Simulation summary

Compound  System  Method  Remark  Result
O vacancy near the interface of HfO2/SiO2 on Si(001) (model 2)  in amorphous HfO2, 4.6 Å away from interface 3, which is the second interface between SiO2 and HfO2, with 3 bonds to Hf  TASK  one site in one model; one charge is only metastable; not converged with the cell's size; the same calculation in HSE06 missed its lab check  +1/0 CTL with respect to the VBM of Si 1.06 eV
substitutional N on the Si site near the Si(001) surface covered with Si4O5N2  depth in Si = 3.9 Å, relative to interface 1  TASK  one site in one model; one charge is only metastable; the same calculation in HSE06 missed its lab check  +1/0 CTL with respect to the VBM of Si -0.09 eV
SiO2/Si(001) interface with a nearby oxygen vacancy  in the amorphous SiO2, 5.3 Å away from interface 1  TASK  one site in one model; one charge is only metastable; the same calculation in HSE06 missed its lab check  +2/+1 CTL with respect to the VBM of Si -0.48 eV; +2/0 CTL with respect to the VBM of Si -1.84 eV; +1/0 CTL with respect to the VBM of Si -3.20 eV
near-interface H interstitial in Si2N2O/Si(001)  d = 2.7 Å into Si from interface 1, N-bonded (1) for q = +1, Si-bonded (1) for q = -1  TASK  one site in one model; a metastable level in HSE06; its depth differs with its charge; the same calculation in HSE06 missed its lab check  +1/0 CTL with respect to the VBM of Si 0.94 eV
interstitial H near the interfaces of Hf0.5Zr0.5O2 on an interfacial SiO2 layer on Si(001)  interface 2 (first one between SiO2 and Hf0.5Zr0.5O2), 0.6 Å into a-SiO2, bonded to 1 O (charge +1) or 1 Hf (charge -1)  HISS  one site in one model; one charge is only metastable; the H stays a proton, with its electrons on the stack's own atoms; the same calculation in HSE06 missed its lab check  +1/0 CTL with respect to the VBM of Si 1.49 eV